Calculated properties

formula	symmetry	functional	remark	highest phonon wavenumber at q = 0 (without LO–TO splitting) [cm⁻¹]
In3GaP3Sb	Pmm2	DFT-r2SCAN	without LO-TO splitting	334